First-principles data

With r2SCAN, we obtain for Ag6SnSb (Pmm2) a mean Bader charge (Ag) of -0.03 e, a mean Bader charge (Sn) of 0.21 e and a mean Bader charge (Sb) of -0.05 e.
With r2SCAN, we obtain for Mg2Zr (I4/mmm) a mean Bader charge (Mg) of 0.88 e and a mean Bader charge (Zr) of -1.76 e.